[ωB97M-V with measured sublimation enthalpies] the reaction 3 WO2Cl2(g) + 2 CH3CH2I(g) → W(s) + 2 WOCl3(g) + 4 CO(g) + 4 H2(g) + 2 HI(g) (remark: this method missed its lab check): ΔH_rxn(298 K) = 6.65 eV
[ωB97M(2) with measured sublimation enthalpies] reaction Rh(acac)(cod)(g) + 19 H2O(g) → Rh(s) + 8 CO2(g) + 5 CO(g) + 57/2 H2(g), acac: acetylacetonate, cod: 1,5-cyclooctadiene (remark: the same calculation in ωB97M-V missed its lab check): ΔH_rxn(298 K) = 12.26 eV